Computed values

Q: What does DFT (r2SCAN) give for Ni2PdB (space group Cmcm)?
A: The lattice constant a is 2.981 Å, the lattice constant b is 8.299 Å and the lattice constant c is 6.636 Å.

Task: estimate the DFT (r2SCAN) result for Lu substituting for Sr in α-Sr2VO4 (space group I4/mmm) (1 in 10).
Answer: density of states within about 0.4 eV of the Fermi level 0.223 states/eV per atom, spin polarisation near the Fermi level 95.99 %, net spin moment of the cell 6 μB and largest spin moment on one atom 1.173 μB

Q: What does r²SCAN+rVV10 give for the (010) surface of Ni5Si (space group Pmmn) (10.9 Å film)?
A: The density of states within about 0.2 eV of the Fermi level is 0.827 states/eV per atom, the spin polarisation near the Fermi level is -56.15 % and the largest spin moment on one atom is 0.533 μB.

Task: estimate the hybrid DFT (HSE06) result for Br replacing O (Br_O) (6-fold site) in T′-lanthanum cuprate (1 in 20).
Answer: density of states within about 0.4 eV of the Fermi level 0.052 states/eV per atom

Task: estimate the DFT (r2SCAN) result for a (010)-cut slab of TaHf5C6 (about 15 Å thick ({110} on the underlying cubic axes), with Si for the outermost C).
Answer: density of states within about 0.2 eV of the Fermi level 0.314 states/eV per atom

Task: estimate the PET-OMat-S (machine-learned potential) result for a neutral Ag-on-Cr antisite defect (Ag_Cr) in Ag7Cr (space group Fm-3m) (32-atom cell, Cr-rich).
Answer: formation energy -1.24 eV

Q: What does DFT (PBEsol) give for a neutral missing Si atom (v_Si) in Al2GdSi2 (space group P-3m1) (30-atom cell)?
A: The mean outward shift of the defect site's first shell of neighbours is -0.184 Å and the largest shift of a host atom is 0.194 Å.

Q: What does hybrid DFT (HSE06) give for a neutral Ge vacancy in La2InGe (space group Amm2) (28-atom cell, from the pure elements) (remark: doubtful: it includes the strain energy of another functional's geometry)?
A: The formation energy is 2.88 eV.

Task: estimate the PET-OMat-S (machine-learned potential) result for Ta3Te4 (space group P6_3/m).
Answer: shear modulus (Hill average) 33.22 GPa, Young's modulus (Hill average) 84.42 GPa, elastic constant C11 85.66 GPa, elastic constant C12 34.98 GPa, elastic constant C13 51.43 GPa and elastic constant C33 123.1 GPa

Task: estimate the MEAM (force field) result for FeMn2CoNi8 (space group P-31m).
Answer: shear modulus (Hill average) 78.40 GPa, Young's modulus (Hill average) 205.2 GPa, elastic constant C11 293.6 GPa, elastic constant C12 138.5 GPa, elastic constant C13 107.3 GPa and elastic constant C33 313.5 GPa

Task: estimate the DFT (r2SCAN) result for the (001) surface of RhGa4 (space group P-421c) (13.0 Å film).
Answer: work function 4.60 eV

Q: What does DFT (r2SCAN) give for a CoCrB(110) slab (space group Fmmm) (7.1 Å film) (remark: doubtful)?
A: The net magnetic moment is 0.65 μB per atom.